DFT results

AlGa2In3P6 (space group P3m1, No. 156), under biaxial strain of +2.4% in the (0001) plane | PET-MAD-S 1.6+D3(BJ) (machine-learned potential) | strain energy Es: 12.19 meV/atom | ⟨σ∥⟩ (tension positive): 3.500 GPa
L12-ordered CuAu3, biaxially strained by +1.5% in the (001) plane, cell otherwise fixed | PET-OMat-S (machine-learned potential) | strain energy Es: 6.256 meV/atom | ⟨σ∥⟩ (tension positive): 3.929 GPa